a shorted capacitor of polar (Pca21) Hf0.5Zr0.5O2 (111) between Pt(111) electrodes, 6 cation planes thick, ordered alloy, fcc Pt strained to fit the film, abrupt single-domain model, polarization counted from cubic fluorite, with 1/2 O removed and 1/2 N added for each outermost cation at its top interface, polarized toward the top interface
functional: RPBE on r2SCAN+rVV10 geometries
remark: not checked against measurements; an electrode reconstructed; an energy is sensitive to the k-mesh; an electrode reconstructed in the reference capacitor; includes any change in the interface's reconstruction
energy change from the stoichiometric interface (relative to O2 and N2 at 0 K, uncorrected): 3.27 eV per O replaced

short-circuited Ir/o-Hf0.5Zr0.5O2/Ir heterostructure (polar Pca2_1 phase, all layers (111)-oriented), 6 cation planes thick, ordered alloy, fcc Ir strained to fit the film, abrupt single-domain model, polarization counted from cubic fluorite, with 1/2 O removed and 1/2 F added for each outermost cation at its top interface, polarized away from the top interface
functional: PBEsol with a finer k-mesh on r2SCAN+rVV10 geometries
remark: not checked against measurements; includes any change in the interface's reconstruction
energy change from the stoichiometric interface (relative to O2 and F2 at 0 K, uncorrected): -0.39 eV per O replaced

zero-bias junction of FE ZrO2(001) (Pca2_1) with Ti-terminated TiN(111) on both sides, 8 cation planes thick, rock-salt TiN strained to fit the film, abrupt single-domain model, polarization counted from cubic fluorite, with 1/2 O removed and 1/2 F added for each outermost cation at its top interface, polarized away from the top interface
functional: spin-polarized r2SCAN+rVV10 on geometries relaxed without spin
remark: not checked against measurements; includes any change in the interface's reconstruction
energy change from the stoichiometric interface (relative to O2 and F2 at 0 K, uncorrected): 0.94 eV per O replaced

short-circuited metal-ferroelectric-metal capacitor with (001)-oriented Pca21 Hf0.5Zr0.5O2 and RuAl(110) electrodes, 8 cation planes thick, ordered alloy, CsCl-type RuAl strained to fit the film, abrupt single-domain model, polarization counted from cubic fluorite, with 1/2 O removed and 1/2 F added for each outermost cation at its top interface, polarized toward the top interface
functional: LDA on r2SCAN+rVV10 geometries
remark: not checked against measurements; includes any change in the interface's reconstruction
energy change from the stoichiometric interface (relative to O2 and F2 at 0 K, uncorrected): 0.00 eV per O replaced